Computed values

| Formula | Space group | Case | Functional | Remark | Result |
|---|---|---|---|---|---|
| AlAsInSb | #26 | lattice fixed to that of InAlPSb | r²SCAN | - | Hill-averaged shear modulus GH 30.50 GPa; Hill Young's modulus EH 80.14 GPa; Poisson's ratio (Voigt–Reuss–Hill average) 0.314; aggregate compressional wave velocity VP 4.659 km s⁻¹; polycrystalline transverse sound velocity 2.427 km s⁻¹ |
| AsB₃In₃P₂Sb₃ | #1 | - | r²SCAN | - | density of states N(E) averaged over approximately EF ± 0.4 eV 0.121 states/eV per atom |
| Ba2ScTaO6 | P4/mmm | -1.5% uniaxial strain along [001], other dimensions held | PBEsol | - | min. optical phonon freq. at Γ (imag. as negative) -59.29 cm^-1 |
| CS2 | P42/mnm | at 1.5 GPa | rVV10 | - | elastic constant C11 17.43 GPa; elastic constant C12 17.45 GPa; elastic constant C13 13.99 GPa; elastic constant C33 23.99 GPa; elastic constant C44 6.10 GPa |
| FeNbO₆Ta | #8 | collinear up-up-down state | HSE06 | - | net spin moment 0.15 μ_B/atom |
| F₂OTa | #123 | - | PBEsol | - | mean atomic volume 15.9 Å^3/atom |
| NbO₆Pb₂Y | #12 | - | MACE-MPA-0 (machine-learned potential) | - | bulk modulus B0 131 GPa |
| C₄OSn₅ | #71 | - | r²SCAN | - | elastic Debye temperature θD 473.5 K |
| TiAgF6 | P-1 | - | SevenNet-0 (machine-learned potential) | doubtful: it relaxed to a cell whose proportions differ from the given one's by over 8% | enthalpy of formation -2.49 eV atom⁻¹ |
| CsK₂MnO₄ | #121 | - | WC | doubtful: it includes the strain energy of another functional's geometry | enthalpy of formation -1.71 eV atom⁻¹ |
| Al₇Ti | #225 | (001) biaxial strain, ε∥ = +2%, ε⊥ = 0 | r²SCAN | - | density of states N(E) averaged over approximately EF ± 0.2 eV 0.621 states/eV per atom; strain energy per atom 8.677 meV atom⁻¹; half-trace of the in-plane stress tensor (compression negative) 4.208 GPa |
| Ba2Mg2PBiO | Cm | - | SevenNet-0 (machine-learned potential) | - | bulk modulus B0 27 GPa |
| AgCSc₂Sn | #123 | - | vdW-DF | - | density of states N(E) averaged over approximately EF ± 0.2 eV 0.406 states/eV per atom |
| Mn3Co3Ni2 | Immm | +3% biaxial strain in the (100) plane, other dimensions held | PET-OMat-S (machine-learned potential) | - | strain energy per atom 20.16 meV atom⁻¹; half-trace of the in-plane stress tensor (compression negative) 8.598 GPa |
| Cd₆PbS₃Te₄ | #160 | - | PET-MAD-S 1.6 (machine-learned potential) | - | mean atomic volume 31.9 Å^3/atom |
| O₁₁Sc₂Si₄ | #2 | under uniaxial strain of +1.6% in the [100] direction | HSE06+D3(BJ) | - | theoretical bandgap 6.03 eV |